First-principles data

| crystal | space group | functional | remark | result |
|---|---|---|---|---|
| Ba8Hf7O24Pt | P-3m1 | r²SCAN+rVV10 | with spin-orbit coupling | energy above competing phases 31 meV/atom |
| CdGa2N4Si | R-3 | DFT (r2SCAN) | - | energy above competing phases 304 meV/atom |
| Bi3Hf3Ni3Sb | R3c | r²SCAN+rVV10 | with spin-orbit coupling | energy above competing phases 102 meV/atom |
| AsHgMoPSe2 | P3m1 | r²SCAN+rVV10 | with spin-orbit coupling | energy above competing phases 88 meV/atom |
| Ti4Ag9C3 | P-3m1 | DFT (r2SCAN) | - | energy above competing phases 34 meV/atom; states at Fermi level 0.30 per eV per atom |
| In2NiRh | Fm-3m | r²SCAN+rVV10 | - | energy above competing phases 79 meV/atom |
| K2NaO8TlZn6 | P1 | DFT (r2SCAN) | with spin-orbit coupling | energy above competing phases 54 meV/atom |
| AsBrCdHg | P2/m | r²SCAN+rVV10 | - | energy above competing phases 27 meV/atom |